Computed values

| crystal | system | functional | result |
|---|---|---|---|
| an isolated pair of neutral Al and Nb atoms | lowest electronic state found, positive if the Nb end is positive | scalar-relativistic r²SCAN | dipole moment (0.5 Å apart) 3.05 D; dipole moment (0.6 Å apart) 4.80 D; dipole moment (0.7 Å apart) 5.10 D; dipole moment (0.8 Å apart) 3.99 D; dipole moment (0.9 Å apart) 2.57 D; dipole moment (1 Å apart) 2.13 D |
| gaseous SiHMe2 | name: hydridodimethylsilicon | ωB97M-V without VV10//ωB97X-D3(BJ) | dipole moment 0.85 D |
| gaseous AsHMe | name: hydrido(methyl)arsenic | ωB97M-V without VV10//ωB97X-D3(BJ) | dipole moment 0.91 D |
| gaseous BH3(PMe3) | - | PBE0-D3(BJ) | dipole moment 5.17 D; HOMO energy -7.89 eV; calculated HOMO-LUMO gap 7.45 eV; zero-point energy 377.0 kJ/mol; standard entropy at 298 K 359 J/(mol K); harmonic wavenumber of the strongest infrared band 2496 cm-1 |
| gaseous Ru(C12H21O)(C5Me5) (C12H21O has SMILES C=C(C=C([O-])C(C)(C)C)C(C)(C)C) | from the crystal with space group P212121, 4 formula units per primitive cell | rev-vdW-DF2 | dipole moment 2.71 D; mean Ru-O bond length 2.156 Å; mean Ru-C bond length 2.203 Å |
| Ge + As system (two neutral atoms in free space) | lowest state identified, negative values mean the arsenic end is negative | scalar-relativistic r²SCAN | dipole moment (0.6 Å apart) 0.23 D; dipole moment (0.7 Å apart) 0.17 D; dipole moment (0.8 Å apart) 0.23 D; dipole moment (0.9 Å apart) 0.28 D; dipole moment (1 Å apart) 0.24 D; dipole moment (1.1 Å apart) 0.14 D |
| Xe + Au system (two neutral atoms in free space) | lowest state identified, negative values mean the gold end is negative | scalar-relativistic r²SCAN | dipole moment (0.4 Å apart) -2.93 D; dipole moment (0.45 Å apart) -3.59 D; dipole moment (0.5 Å apart) -0.90 D; dipole moment (0.6 Å apart) -2.71 D; dipole moment (0.7 Å apart) -2.10 D; dipole moment (0.8 Å apart) -0.10 D |
| Cu + Ge system (two neutral atoms in free space) | lowest state identified, negative values mean the germanium end is negative | scalar-relativistic r²SCAN | dipole moment (1.2 Å apart) 0.11 D; dipole moment (1.3 Å apart) -0.23 D; dipole moment (1.4 Å apart) -0.56 D; dipole moment (1.5 Å apart) -0.46 D; dipole moment (1.6 Å apart) -0.69 D; dipole moment (1.8 Å apart) -0.97 D |
| gaseous MoS2 | name: molybdenum disulfide | ωB97M-V without VV10//ωB97X-D3(BJ) | dipole moment 3.92 D |
| gaseous Nb(OiPr)5 | - | PBE0-D3(BJ) | dipole moment 0.69 D; HOMO energy -7.43 eV; calculated HOMO-LUMO gap 6.61 eV; zero-point energy 1289.0 kJ/mol; standard entropy at 298 K 805 J/(mol K); harmonic wavenumber of the strongest infrared band 1023 cm-1 |
| gaseous GeMe3(CF3) | name: trimethyl(trifluoromethyl)germane | ωB97M-V without VV10//ωB97X-D3(BJ) | dipole moment 3.18 D |
| gaseous TiH4 | name: titanium tetrahydride | ωB97M-V without VV10//ωB97X-D3(BJ) | dipole moment 0.00 D |
| gaseous Ag(NH2) | - | PBE0-D3(BJ) | dipole moment 3.28 D; HOMO energy -6.16 eV; calculated HOMO-LUMO gap 3.82 eV; zero-point energy 63.1 kJ/mol; standard entropy at 298 K 259 J/(mol K); harmonic wavenumber of the strongest infrared band 710 cm-1 |
| gaseous MoOCl2 | name: dichlorooxomolybdenum | ωB97M-V without VV10//ωB97X-D3(BJ) | dipole moment 0.22 D |
| gaseous BOI | name: iodooxoboron | ωB97M-V without VV10//ωB97X-D3(BJ) | dipole moment 3.37 D |
| an isolated pair of neutral C and N atoms | lowest electronic state found, positive if the N end is positive | scalar-relativistic r²SCAN | dipole moment (0.6 Å apart) -1.17 D; dipole moment (0.7 Å apart) -2.29 D; dipole moment (0.8 Å apart) -2.25 D; dipole moment (0.9 Å apart) -2.04 D; dipole moment (1 Å apart) -1.79 D |
| gaseous Rh(thd)(CO)2 | thd: 2,2,6,6-tetramethyl-3,5-heptanedionato | PBE0-D3(BJ) | dipole moment 3.14 D; HOMO energy -6.80 eV; calculated HOMO-LUMO gap 5.41 eV; zero-point energy 789.2 kJ/mol; standard entropy at 298 K 606 J/(mol K); harmonic wavenumber of the strongest infrared band 2111 cm-1 |
| gaseous Fe(CO)4(NCMe) | NCMe: acetonitrile | PBE0-D3(BJ) | dipole moment 6.94 D; HOMO energy -6.22 eV; calculated HOMO-LUMO gap 5.34 eV; zero-point energy 215.3 kJ/mol; standard entropy at 298 K 483 J/(mol K); harmonic wavenumber of the strongest infrared band 2072 cm-1 |
| gaseous GaCl2(NC4H8) | name: dichloro(pyrrolidino)gallium | ωB97M-V without VV10//ωB97X-D3(BJ) | dipole moment 2.92 D |
| gaseous CH3GeNO (SMILES O=C=[N][GeH3]) | from the crystal with space group Pnma, 4 formula units per primitive cell | rev-vdW-DF2 | dipole moment 3.13 D; mean Ge-N bond length 1.846 Å |
| gaseous LaCl2I | name: dichloroiodolanthanum | ωB97M-V without VV10//ωB97X-D3(BJ) | dipole moment 1.13 D |
| gaseous RhH3 | name: rhodium trihydride | ωB97M-V without VV10//ωB97X-D3(BJ) | dipole moment 2.73 D |
| K + Co system (two neutral atoms in free space) | lowest state identified, negative values mean the cobalt end is negative | scalar-relativistic r²SCAN | dipole moment (1.8 Å apart) -5.59 D; dipole moment (2 Å apart) -6.04 D; dipole moment (2.2 Å apart) -6.33 D; dipole moment (2.4 Å apart) -6.63 D |
| Mn + Nb system (two neutral atoms in free space) | lowest state identified, negative values mean the niobium end is negative | scalar-relativistic r²SCAN | dipole moment (1.2 Å apart) 0.44 D; dipole moment (1.3 Å apart) 0.51 D; dipole moment (1.4 Å apart) 0.59 D; dipole moment (1.5 Å apart) 0.69 D; dipole moment (1.6 Å apart) 0.82 D; dipole moment (1.8 Å apart) 1.04 D |